First-principles data

HSE06 run on NiBi2O6 (P42/mnm, no. 136) (remark: with a line 99% as strong at 569 cm⁻¹) finished: HSE06-calculated position of the strongest infrared absorption line = 419 1/cm
HSE06 run on CuGd3O6 (P-1, no. 2) finished: HSE06-calculated position of the strongest infrared absorption line = 318 1/cm, HSE06 integrated intensity of the strongest infrared band = 1520 km/mol per formula unit, HSE06 total integrated infrared absorption intensity per unit volume = 55.48 km/mol per Å³, fraction of the total IR intensity in the strongest line (HSE06) = 20 %, highest zone-centre vibrational wavenumber from HSE06, excluding the LO shift = 642 1/cm